Simulation summary

Q: What does r²SCAN give for monoclinic BaAuN in C2/c?
A: The calculated Eg is 0.2 eV.

Q: What does GGA-PBEsol give for Ti2WMoCo8 in P3m1 (at 1.5 GPa)?
A: The calculated Eg is 0.0 eV.

Q: What does HSE06@PBE give for trigonal Mg4S2SeTe in P3m1 (+2% biaxial strain parallel to (0001))?
A: The calculated Eg is 2.4 eV.

Task: estimate the TM result for trigonal CsCdBiBr6 in P312.
Answer: calculated Eg 3.7 eV

Q: What does SG4 give for rhombohedral SrBi2S4 in R-3m?
A: The calculated Eg is 1.0 eV.

Task: estimate the HSE result for AgRu2Al3In in Amm2 (+3.6% biaxial strain in the (001) plane).
Answer: calculated Eg 0.0 eV

Task: estimate the HSE result for orthorhombic ZrSeTe in I212121.
Answer: calculated Eg 1.7 eV

Task: estimate the r²SCAN-L result for orthorhombic LiAgCu4Ga2S8 in Amm2.
Answer: calculated Eg 0.0 eV